crystal	space group	system	theory	remark	result
trigonal ZrSi<sub>3</sub>O<sub>8</sub>	P3m1, No. 156	-	hybrid DFT (HSE06)	-	theoretical VBM–CBM gap 6.06 eV
rhombohedral AlInO<sub>3</sub>	R32, No. 155	-4.5% biaxial strain in the (0001) plane	DFT (PBEsol)	-	strain energy 61.33 meV atom⁻¹; average in-plane normal stress (+ tensile, − compressive) -21.18 GPa
tetragonal Al<sub>3</sub>NiIrRu	P4mm, No. 99	-	SCAN	doubtful: it includes the strain energy of another functional's geometry	formation energy per atom -0.96 eV per atom
tetragonal ordered Hf<sub>0.25</sub>Zr<sub>0.5</sub>Ti<sub>0.25</sub>O<sub>2</sub>	P-4m2, No. 115	-	GW (G0W0@PBE)	-	theoretical VBM–CBM gap 3.80 eV
bismuth sulphide	-	two-dimensional (2D) nanosheet, -2% biaxial strain in its plane	PBE0@PBE	-	ionization potential 7.02 eV
orthorhombic Mg<sub>3</sub>SSe<sub>2</sub>	Imm2, No. 44	-	DFT (PBE)	-	conduction-band effective mass 0.21 m_e
hexagonal Nb<sub>5</sub>P<sub>6</sub>	P6<sub>3</sub>/mcm, No. 193	-	DFT (r2SCAN)	-	mean density of states in a window of roughly ±0.4 eV centred on E<sub>F</sub> 0.475 states/eV per atom
rhombohedral MoZrLi<sub>2</sub>O<sub>6</sub>	R3, No. 146	at 5 GPa	DFT (PBE)	doubtful	conduction-band effective mass 1.46 m_e